DFT results

r2SCAN run on Zr3Nb2Ge3 in P63/mcm finished: volume per atom = 19 A^3/atom
r2SCAN+rVV10 run on yttrium oxyselenide in #164 finished: enthalpy of formation = -3.5 eV/atom